crystal	symmetry	case	theory	remark	result
CaBaAsBr	R-3m	-	SevenNet-0 (machine-learned potential)	-	Voigt–Reuss–Hill shear modulus 11.73 GPa; VRH Young's modulus 30.69 GPa; C$_{11}$ 50.16 GPa; C$_{12}$ 28.33 GPa; C$_{13}$ 20.00 GPa; C$_{33}$ 25.32 GPa
Nb2Co8NiTa	P3m1	-	SevenNet-0 (machine-learned potential)	-	Voigt–Reuss–Hill shear modulus 46.28 GPa; VRH Young's modulus 129.6 GPa; C$_{11}$ 297.4 GPa; C$_{12}$ 186.8 GPa; C$_{13}$ 171.3 GPa; C$_{33}$ 297.2 GPa
Pb2CuO2ClBr	I4mm	-	MACE-MPA-0 (machine-learned potential)	-	Voigt–Reuss–Hill shear modulus 14.84 GPa; VRH Young's modulus 37.46 GPa; C$_{11}$ 97.53 GPa; C$_{12}$ 48.21 GPa; C$_{13}$ 11.68 GPa; C$_{33}$ 13.52 GPa
TiPdPt6	C2/m	-	EAM (force field)	-	Voigt–Reuss–Hill shear modulus 55.99 GPa; VRH Young's modulus 156.6 GPa; ν$_{H}$ 0.398; v$_{L}$ (polycrystal) 4.270 km s⁻¹; isotropic aggregate V$_{S}$ 1.758 km s⁻¹; θ$_{D}$ from the mean sound velocity 239.2 K
Mg2Sn4CN	P-3m1	-	PET-OMAD-S (machine-learned potential)	-	Voigt–Reuss–Hill shear modulus 24.30 GPa; VRH Young's modulus 63.32 GPa; C$_{11}$ 111.5 GPa; C$_{12}$ 40.40 GPa; C$_{13}$ 33.83 GPa; C$_{33}$ 63.27 GPa
ZnPb$_{4}$Se$_{4}$Te	P3m1	-	PET-OMAD-S (machine-learned potential)	-	Voigt–Reuss–Hill shear modulus 18.51 GPa; VRH Young's modulus 48.31 GPa; ν$_{H}$ 0.305; v$_{L}$ (polycrystal) 2.933 km s⁻¹; isotropic aggregate V$_{S}$ 1.553 km s⁻¹; θ$_{D}$ from the mean sound velocity 168.3 K
TaNbGe	I4/mmm	-	PET-OMat-S (machine-learned potential)	-	Voigt–Reuss–Hill shear modulus 33.00 GPa; VRH Young's modulus 92.90 GPa; C$_{11}$ 187.7 GPa; C$_{12}$ 184.0 GPa; C$_{13}$ 116.0 GPa; C$_{33}$ 303.0 GPa
Ni$_{5}$Te$_{8}$	C2/m	-	PET-OMat-S (machine-learned potential)	-	Voigt–Reuss–Hill shear modulus 30.16 GPa; VRH Young's modulus 78.21 GPa; ν$_{H}$ 0.297; v$_{L}$ (polycrystal) 3.656 km s⁻¹; isotropic aggregate V$_{S}$ 1.966 km s⁻¹; θ$_{D}$ from the mean sound velocity 235.0 K
Al$_{5}$Ni$_{2}$Cu$_{2}$Si$_{3}$	Fmm2	-	PET-OMat-S (machine-learned potential)	-	Voigt–Reuss–Hill shear modulus 50.31 GPa; VRH Young's modulus 131.4 GPa; ν$_{H}$ 0.305; v$_{L}$ (polycrystal) 6.423 km s⁻¹; isotropic aggregate V$_{S}$ 3.399 km s⁻¹; θ$_{D}$ from the mean sound velocity 461.4 K
MgCa$_{4}$Se$_{5}$	R-3m	-	MACE-MPA-0 (machine-learned potential)	-	Voigt–Reuss–Hill shear modulus 32.58 GPa; VRH Young's modulus 80.80 GPa; C$_{11}$ 92.41 GPa; C$_{12}$ 31.11 GPa; C$_{13}$ 31.67 GPa; C$_{33}$ 92.44 GPa
HfNb2WC4	R3m	-	PET-OMAD-S (machine-learned potential)	-	Voigt–Reuss–Hill shear modulus 148.6 GPa; VRH Young's modulus 378.7 GPa; C$_{11}$ 469.1 GPa; C$_{12}$ 164.3 GPa; C$_{13}$ 206.6 GPa; C$_{33}$ 428.1 GPa
TiSi4C5	R3m	-	MACE-MPA-0 (machine-learned potential)	-	Voigt–Reuss–Hill shear modulus 115.1 GPa; VRH Young's modulus 290.0 GPa; C$_{11}$ 385.0 GPa; C$_{12}$ 132.2 GPa; C$_{13}$ 97.53 GPa; C$_{33}$ 385.3 GPa
Cd$_{3}$Hg$_{3}$SSe$_{5}$	P3m1	-	PET-OMat-S (machine-learned potential)	-	Voigt–Reuss–Hill shear modulus 14.96 GPa; VRH Young's modulus 40.31 GPa; C$_{11}$ 65.28 GPa; C$_{12}$ 36.99 GPa; C$_{13}$ 29.99 GPa; C$_{33}$ 72.32 GPa
Zn$_{4}$Cd$_{4}$Se$_{7}$Te	Pmm2	-	PET-OMat-S (machine-learned potential)	-	Voigt–Reuss–Hill shear modulus 20.01 GPa; VRH Young's modulus 52.61 GPa; ν$_{H}$ 0.315; v$_{L}$ (polycrystal) 3.746 km s⁻¹; isotropic aggregate V$_{S}$ 1.947 km s⁻¹; θ$_{D}$ from the mean sound velocity 215.3 K
PdPt$_{3}$Mn	Imm2	-	MACE-MPA-0 (machine-learned potential)	not the ground state	Voigt–Reuss–Hill shear modulus 68.37 GPa; VRH Young's modulus 184.7 GPa; ν$_{H}$ 0.350; v$_{L}$ (polycrystal) 4.277 km s⁻¹; isotropic aggregate V$_{S}$ 2.053 km s⁻¹; θ$_{D}$ from the mean sound velocity 276.9 K
Li$_{3}$AsSSe$_{3}$	Cm	-	PET-OMat-S (machine-learned potential)	-	Voigt–Reuss–Hill shear modulus 9.49 GPa; VRH Young's modulus 25.44 GPa; ν$_{H}$ 0.340; v$_{L}$ (polycrystal) 3.484 km s⁻¹; isotropic aggregate V$_{S}$ 1.716 km s⁻¹; θ$_{D}$ from the mean sound velocity 200.3 K
GaB$_{4}$N$_{3}$P$_{2}$	R3m	-	PET-MAD-S 1.6 (machine-learned potential)	-	Voigt–Reuss–Hill shear modulus 129.8 GPa; VRH Young's modulus 325.0 GPa; C$_{11}$ 353.3 GPa; C$_{12}$ 181.4 GPa; C$_{13}$ 79.49 GPa; C$_{33}$ 595.5 GPa
MnTiCaP$_{2}$	I-4m2	-	PET-OMat-S (machine-learned potential)	doubtful: it relaxed to a cell whose proportions differ from the given one's by over 8%	Voigt–Reuss–Hill shear modulus 36.22 GPa; VRH Young's modulus 90.73 GPa; C$_{11}$ 120.8 GPa; C$_{12}$ 59.36 GPa; C$_{13}$ 35.74 GPa; C$_{33}$ 73.57 GPa
Ni$_{7}$Pd$_{3}$	C2/m	-	PET-OMat-S (machine-learned potential)	-	Voigt–Reuss–Hill shear modulus 74.98 GPa; VRH Young's modulus 198.7 GPa; ν$_{H}$ 0.325; v$_{L}$ (polycrystal) 5.403 km s⁻¹; isotropic aggregate V$_{S}$ 2.752 km s⁻¹; θ$_{D}$ from the mean sound velocity 398.3 K
Ag$_{5}$Pd$_{4}$	C2/m	-	EAM (force field)	-	Voigt–Reuss–Hill shear modulus 38.30 GPa; VRH Young's modulus 105.2 GPa; ν$_{H}$ 0.373; v$_{L}$ (polycrystal) 4.096 km s⁻¹; isotropic aggregate V$_{S}$ 1.845 km s⁻¹; θ$_{D}$ from the mean sound velocity 246.7 K
PdFe$_{4}$Sc$_{5}$	P4/mmm	-	MACE-MPA-0 (machine-learned potential)	doubtful: it relaxed to a cell whose proportions differ from the given one's by over 8%	Voigt–Reuss–Hill shear modulus 40.69 GPa; VRH Young's modulus 108.6 GPa; C$_{11}$ 175.9 GPa; C$_{12}$ 75.30 GPa; C$_{13}$ 80.74 GPa; C$_{33}$ 156.1 GPa
CuPtW$_{2}$Nb$_{4}$	R-3m	-	SevenNet-0 (machine-learned potential)	-	Voigt–Reuss–Hill shear modulus 15.54 GPa; VRH Young's modulus 45.47 GPa; C$_{11}$ 243.6 GPa; C$_{12}$ 187.7 GPa; C$_{13}$ 178.9 GPa; C$_{33}$ 258.1 GPa
SnFeMn	Pnma	-	SevenNet-l3i5 (machine-learned potential)	-	Voigt–Reuss–Hill shear modulus 50.84 GPa; VRH Young's modulus 135.1 GPa; ν$_{H}$ 0.329; v$_{L}$ (polycrystal) 4.902 km s⁻¹; isotropic aggregate V$_{S}$ 2.474 km s⁻¹; θ$_{D}$ from the mean sound velocity 332.7 K
Al$_{2}$Ga$_{2}$BAs$_{5}$	P1	P1 order with 63% unlike pairs	MACE-MPA-0+D3(BJ) (machine-learned potential)	-	Voigt–Reuss–Hill shear modulus 34.83 GPa; VRH Young's modulus 91.23 GPa; highest Γ-point phonon frequency of the simulation cell 442.2 cm^-1; energy difference ΔE with respect to the Cm arrangement having 58% dissimilar-atom pairs -0.112 meV per atom; ν$_{H}$ 0.310; Vickers hardness H$_{V}$ from an empirical formula 5.259 GPa
gamma-CsPbI3	Pnma	-	r2SCAN meta-GGA	-	Voigt–Reuss–Hill shear modulus 6.27 GPa; VRH Young's modulus 16.15 GPa; ν$_{H}$ 0.287; v$_{L}$ (polycrystal) 2.023 km s⁻¹; isotropic aggregate V$_{S}$ 1.105 km s⁻¹
Cu$_{3}$Co$_{3}$C$_{2}$	R32	-	PET-OMat-S (machine-learned potential)	-	Voigt–Reuss–Hill shear modulus 61.72 GPa; VRH Young's modulus 165.8 GPa; C$_{11}$ 257.6 GPa; C$_{12}$ 138.0 GPa; C$_{13}$ 136.7 GPa; C$_{33}$ 247.1 GPa
Na$_{2}$AgCl$_{3}$	P-3m1	on the lattice of KNa2Cl3	DFT-LDA	-	Voigt–Reuss–Hill shear modulus 10.07 GPa; VRH Young's modulus 26.06 GPa; C$_{11}$ 35.22 GPa; C$_{12}$ 14.74 GPa; C$_{13}$ 13.78 GPa
ordered ZnS$_{0.8}$Te$_{0.2}$	I-4	-	SevenNet-0 (machine-learned potential)	-	Voigt–Reuss–Hill shear modulus 21.93 GPa; VRH Young's modulus 58.75 GPa; C$_{11}$ 85.39 GPa; C$_{12}$ 45.93 GPa; C$_{13}$ 51.89 GPa; C$_{33}$ 78.94 GPa
PtSrBr$_{6}$	R-3	-	PET-OMat-S (machine-learned potential)	-	Voigt–Reuss–Hill shear modulus 7.66 GPa; VRH Young's modulus 20.10 GPa; C$_{11}$ 26.40 GPa; C$_{12}$ 9.21 GPa; C$_{13}$ 14.33 GPa; C$_{33}$ 36.43 GPa
C$_{2}$N$_{2}$Se$_{3}$	Pnma	on the lattice of C2N2S3	rVV10	-	Voigt–Reuss–Hill shear modulus 10.61 GPa; VRH Young's modulus 28.53 GPa; ν$_{H}$ 0.344
SrMg4Ag5	P4/mmm	-	PET-OMat-S (machine-learned potential)	-	Voigt–Reuss–Hill shear modulus 21.78 GPa; VRH Young's modulus 57.18 GPa; C$_{11}$ 61.93 GPa; C$_{12}$ 43.42 GPa; C$_{13}$ 41.86 GPa; C$_{33}$ 82.57 GPa
TaPd7	C2/m	-	EAM (force field)	-	Voigt–Reuss–Hill shear modulus 28.28 GPa; VRH Young's modulus 80.18 GPa; ν$_{H}$ 0.418; v$_{L}$ (polycrystal) 3.979 km s⁻¹; isotropic aggregate V$_{S}$ 1.497 km s⁻¹; θ$_{D}$ from the mean sound velocity 204.0 K